DFT results

[r2SCAN+rVV10] Si(110) surface with all other sites capped by H, band of the symmetric C-H stretch of CH3 bonded to Si (one mode per cell) at the reacting site before the step SiH2CH3* → SiH* + CH4(g) (at two bonded surface atoms (Si-SiH2CH3 and Si-H)), cell area 1.3 nm²: bond length averaged over the stretching bonds = 1.093 Å, Cartesian interatomic force constant along the bond = 30.4 eV/Å²
[GGA-PBEsol] (101) surface of α-cristobalite SiO2 with 4.9 NH2 groups per nm², band of the antisymmetric C-H stretch of CH3 bonded to C (5 modes per cell) at the reacting site after the step N-H* + Hf(NEtMe)4 → N-Hf(NEtMe)3* + HNEtMe, cell area 1.6 nm² (remark: one of several forms of this termination; the product may have lower forms): bond length averaged over the stretching bonds = 1.104 Å
[r2SCAN+rVV10] hydroxylated m-HfO2(-111) with 2.3 terminal and 2.3 bridging OH groups per nm², band of the O-H stretch of OH bonded to Hf (one mode per cell) at the reacting site before the step O-H* + HfCl4 → O-HfCl3* + HCl, cell area 1.3 nm²: bond length averaged over the stretching bonds = 0.961 Å, Cartesian interatomic force constant along the bond = 49.7 eV/Å²